DFT results

With r2SCAN+rVV10, we obtain for ThSc2Co (space group Pnma, orthorhombic) a G of 34 GPa and a modulus of elasticity of 87 GPa.
With r2SCAN+rVV10, we obtain for HgCdPI (space group Pmma, orthorhombic) a G of 10 GPa and a modulus of elasticity of 28 GPa.
With DFT (r2SCAN), we obtain for Sr3La4O9 (space group Cc, monoclinic) a G of 46 GPa and a modulus of elasticity of 118 GPa.
With DFT (r2SCAN), we obtain for Pt11InGe24 (space group P2/m) a G of 51 GPa and a modulus of elasticity of 133 GPa.
With r2SCAN+rVV10, we obtain for RuMo2Se4 (space group P-1, triclinic) a G of 33 GPa and a modulus of elasticity of 82 GPa.
Calculations on ZrTiC (space group C2/m, monoclinic) with DFT (r2SCAN) yield a G of 68 GPa and a modulus of elasticity of 173 GPa.
With DFT (r2SCAN), we obtain for Zr2TlN MAX phase a G of 75 GPa and a modulus of elasticity of 190 GPa.
Calculations on Cu2HfGa (space group P63/mmc, hexagonal) with r2SCAN+rVV10 yield a G of 71 GPa and a modulus of elasticity of 185 GPa.
With r2SCAN+rVV10, we obtain for ordered Sc4.5In1.5N (space group P-3m1, trigonal) a G of 57 GPa and a modulus of elasticity of 143 GPa.
Calculations on Ir3Ge4 (space group Pnma, orthorhombic) with DFT (r2SCAN) yield a G of 79 GPa and a modulus of elasticity of 208 GPa.
Calculations on PbMg24Ni7O32 (space group Pm-3m, cubic) with r2SCAN+U yield a G of 118 GPa and a modulus of elasticity of 288 GPa.
Calculations on CdSb-type zinc monoarsenide with r2SCAN+rVV10 yield a G of 45 GPa and a modulus of elasticity of 113 GPa.